Computed values

G0W0 from r²SCAN predicts that SrCaSi2F12 [P2] has a calculated direct–fundamental quasiparticle gap difference (G₀W₀, electron–hole interaction neglected) of 0.00 eV.
r2SCAN gives Ba1 Fe1 Sn1 [P6₃/mmc, no. 194] a maximum local magnetic moment of 3.18 Bohr magnetons, a magnetisation μ0M of 0.00 T, an absolute DOS spin polarization at EF of 0.00 % and an energy by which FM order is favored over the best competing order of -75 meV per magnetic atom.
r2SCAN gives Ac1 O3 Ti1 [Pm3̄m, no. 221] a total magnetic moment per atom of 0.00 μB/atom.
r2SCAN gives N5 Sc1 Si3 [P6₃/mmc, no. 194] a total magnetic moment per atom of 0.00 μB/atom.
the learned potential PET-OMATPES, at its own relaxed structure and not DFT's predicts that O8 Sr1 V4 [P1̄, no. 2] has an equilibrium volume predicted by a machine-learned interatomic potential of 12.44 Å³ per atom, an E_f (MLIP energies, MLIP-relaxed geometries) of -2.711 eV/atom and a ΔE_MLIP vs. competing phases (all phases MLIP-relaxed) of 65 meV per atom.
r²SCAN+rVV10 predicts that the (100) surface of Cd5 F5 H6 O7 Tl1 [Pm, no. 6] has a surface energy γ of 0.74 J m-2.
r2SCAN predicts that Al2 Be1 Li1 Sb3 [P6₃, no. 173] has a total magnetic moment per atom of 0.00 μB/atom.
r2SCAN gives Cr3 Ga1 Ge2 Ti3 [P6̄, no. 174] a total magnetic moment per atom of 0.55 μB/atom.